Calculations on Pd3FeAg2 (space group P4/mmm) with GAM yield a mean atomic volume of 17 Å³/atom.

Calculations on CuAsN₂ (space group I4̄2d) (using the CuPN₂ cell parameters) with GW (G₀W₀@HSE06) yield a calculated minimum direct energy gap of 2.397 eV.

Calculations on Cs₂BaSrAsSb (space group Pmm2) with DFT (LDA) (remark: doubtful: it includes the strain energy of another functional's geometry) yield an energy of mixing ΔE_mix (reference states: Cs₂Sr₂AsSb and Cs₂Ba₂AsSb, both in space group P4mm) of 8.722 meV/atom.

With MACE-MPA-0 (machine-learned potential), we obtain for Nb₃CoAl₃Ga₂ (space group P6̄2m) a second-order elastic constant C44 of 120.4 GPa, a Poisson's ratio νH in the Hill approximation of 0.312, a longitudinal acoustic velocity (polycrystalline average) of 6.239 km/s, a vt (polycrystal) of 3.263 km/s and a Debye temperature from elastic constants of 438.3 K.

Calculations on Ge₇C (space group Cm) with SevenNet-0 (machine-learned potential) (remark: doubtful: it relaxed to a cell whose proportions differ from the given one's by over 8%) yield a formation energy per atom of 0.3 eV atom⁻¹.

With DFT (r2SCAN), we obtain for SrSe₂ (space group C2/c) a mean atomic volume of 30 Å³/atom.

Calculations on Ru3TiAl2 (space group P-3m1) with PET-OMAD-S (machine-learned potential) yield a vt (polycrystal) of 3.349 km/s and a Debye temperature from elastic constants of 468.1 K.

With PET-OMat-S+D3(BJ) (machine-learned potential), we obtain for SiGeCl₄ (space group Pmn2₁) ((100) in-plane biaxial strain of +3%) a mean atomic volume of 30 Å³/atom.

With vdW-DF2, we obtain for Ti₄AuIn₃ (space group P4/mmm) an electronic DOS in a window of about ±0.2 eV centered on the Fermi energy of 1.022 states/eV per atom.

Calculations on TiIr₂Ga (space group I4/mmm) with r²SCAN+SOC yield a formation energy per atom of -0.9 eV atom⁻¹.

With DFT (PBEsol), we obtain for Ba4As2HBr (space group R-3m) (+1.5% biaxial strain in the (0001) plane) a mean atomic volume of 33 Å³/atom.

Calculations on Cs2SeF2Cl4 (space group I4/mmm) with DFT (r2SCAN) yield a reciprocal of the direction-averaged inverse hole effective mass of 1.849 m0.

With DFT (PBEsol), we obtain for Ba₂SrCaBi₂Br₂ (space group R3m) a conduction-band effective mass of 0.21 m0.

Calculations on Hg4SiGe3Te4 (space group P3m1) (-1.5% biaxial strain in the (0001) plane) with DFT (r2SCAN) (remark: without LO-TO splitting) yield a highest-frequency Γ mode without LO–TO splitting of 229 cm^-1.

With r²SCAN+D3(BJ)-ATM, we obtain for ZnBi₂SnO₆ (space group R3) a formation energy per atom of -1.5 eV atom⁻¹.

With DFT (r2SCAN), we obtain for RbK₃I₄Br₂Cl₂ (space group P1) a conduction-band effective mass of 0.93 m0.